O1-cobalt dioxide (P3̄m1, No. 164); r2SCAN+U+rVV10; density: 5.11 g/cm³
Y₇MoSi₈O₂₈ (P1, No. 1); r2SCAN; density: 4.15 g/cm³; energy above competing phases: 34 meV/atom; cohesive energy: 6.79 eV/atom
TiTlB (titanium thallium boride) (Cmcm, No. 63); r2SCAN; density: 8.98 g/cm³; cohesive energy: 4.71 eV/atom; states at Fermi level: 0.496 per eV per atom
Ni₄GeAs (P2₁/m, No. 11); r2SCAN; density: 8.73 g/cm³; energy above competing phases: 57 meV/atom; cohesive energy: 4.44 eV/atom; states at Fermi level: 0.47 per eV per atom
LaTiSbO6 (P312); r2SCAN; density: 5.48 g/cm³; energy above competing phases: 8 meV/atom; cohesive energy: 5.98 eV/atom
Sr₂Ca₃V₃O₁₃ (strontium calcium vanadium oxide) (P3̄, No. 147); r2SCAN+U; density: 3.69 g/cm³; energy above competing phases: 7 meV/atom
intermetallic Mn₂Co₃Al (Cmmm, No. 65); r2SCAN; density: 7.63 g/cm³; energy above competing phases: 35 meV/atom; cohesive energy: 4.30 eV/atom; states at Fermi level: 0.36 per eV per atom
Sc8C5F3 (P-4m2); r2SCAN; density: 3.88 g/cm³; energy above competing phases: 64 meV/atom; cohesive energy: 6.13 eV/atom; states at Fermi level: 0.20 per eV per atom
VW6MnZn8Al16 (P2/m); r2SCAN+rVV10; density: 7.78 g/cm³; energy above competing phases: 21 meV/atom; cohesive energy: 4.28 eV/atom; states at Fermi level: 0.13 per eV per atom
Ge(SeO3)2 (Pa-3); r2SCAN+rVV10; density: 4.67 g/cm³; energy above competing phases: -38 meV/atom; cohesive energy: 4.13 eV/atom [experiment: density 4.64 g/cm³ (β, cubic, single crystal, X-ray density from lattice parameters)]
NaAcMg4Zn12N12 (P3); HSEsol; density: 6.21 g/cm³; energy above competing phases: 49 meV/atom
discandium carbide (R3̄m, No. 166); r2SCAN; density: 3.18 g/cm³; energy above competing phases: -80 meV/atom; cohesive energy: 5.80 eV/atom; states at Fermi level: 0.54 per eV per atom
SrCaYAgHg₂O₆ (P2₁/m, No. 11); r2SCAN+rVV10; density: 6.75 g/cm³; cohesive energy: 4.60 eV/atom
LaIrPO (P4/nmm, No. 129); r2SCAN; density: 9.05 g/cm³; energy above competing phases: -61 meV/atom; cohesive energy: 6.50 eV/atom; states at Fermi level: 0.26 per eV per atom
NaWS₃ (sodium tungsten sulfide) (P1̄, No. 2); r2SCAN+rVV10; density: 4.47 g/cm³; energy above competing phases: 103 meV/atom; cohesive energy: 4.60 eV/atom
ZrAs₃ (zirconium arsenide) (P2₁/m, No. 11); r2SCAN+D4; density: 6.56 g/cm³; energy above competing phases: 35 meV/atom; states at Fermi level: 0.12 per eV per atom